{"compound": "AgAl₂MgSr", "space_group": "Imm2, No. 44", "system": "V_Al⁰ (5-fold site), 25-atom cell", "method": "mBEEF", "electronic density of states near the Fermi level (within about 0.4 eV) [states/eV per atom]": 0.481}
{"compound": "Ir₃Rh", "space_group": "P4/mmm, No. 123", "system": "Ir_Rh⁰, 32-atom cell", "method": "DFT-PBEsol", "electronic density of states near the Fermi level (within about 0.4 eV) [states/eV per atom]": 0.997}